cubic ordered Hg₀.₂₅Zn₀.₇₅Se in No. 215
functional: r2SCAN, with polar phonons by Feynman's polaron
large-polaron mass m_pol (electrons): 0.096 m_e
phonon-renormalized hole mass (Fröhlich polaron): 1.009 m_e

monoclinic TaNbTe₂I₂ in No. 8, gap: HSE06, wavelength: 1064, thickness: 500
functional: an independent-particle absorption spectrum (r2SCAN+rVV10, shifted to HSE06's gap)
remark: on HSE06's gap
n at 1064 nm: 5.15
birefringence (λ = 1064 nm): 0.482

rhombohedral BiInSe₂I in No. 160
functional: hybrid DFT (HSE06)
theoretical direct gap E_g^dir: 1.48 eV

ZrPoO4 in C2/c
functional: DFT (r2SCAN)
density: 7.79 g/cm^3
cohesive energy of the solid: 5.57 eV per atom